compound & symmetry & case & theory & remark & result \\
\hline
delafossite copper aluminum oxide & R-3m & +1% [1-100] uniaxial strain & DFT-PBEsol & - & total energy per atom referenced to zero strain 0.648 meV atom⁻¹; longitudinal stress in uniaxial tension (+) or compression (−) 2.665 GPa \\
Ge1 Ni7 & P-6m2 & - & DFT (r2SCAN) & doubtful & polycrystalline shear modulus in the Voigt-Reuss-Hill approximation 80.78 GPa; Hill-averaged Young's modulus 214.5 GPa; elastic tensor component C11 337.6 GPa; elastic tensor component C12 143.1 GPa; elastic tensor component C13 141.8 GPa; elastic tensor component C33 341.2 GPa \\